Computed values

Crystal  Case  Theory  Remark  (+/-) CTL below the CBM [eV]
single Cl-for-O substitution in a low-density model of amorphous InGaZnO4 at 5.24 g/cm³  mean value over the sites  DD-PBE0  a learned potential made the glass; not checked against measurements; some of its traps are shallow in r2SCAN, and may ionise in a larger cell  0.02